Calculated properties

With HSE06-D3(BJ) on r2SCAN+rVV10 geometries, we obtain for a parallel bilayer of PtS2 on H-MoTe2 in AbA CaB stacking (registry given bottom first, anions in caps, strained to a shared lattice constant a) (remark: not checked against measurements; sensitive to the layer spacing, which this method didn't relax) a total energy minus that of the AbA BcA-stacked structure of 36.93 meV per unit cell.